{"compound": "baddeleyite-type HfO2", "system": "iridium interstitial, overall spin moment 0 μB when the defect charge is +3, 1 μB when it is +2", "method": "DD-r2SCAN", "remark": "a lower electronic state was found; such values missed their lab check", "emission FWHM at 0 K for electron capture in charge state +3 [eV]": 0.69}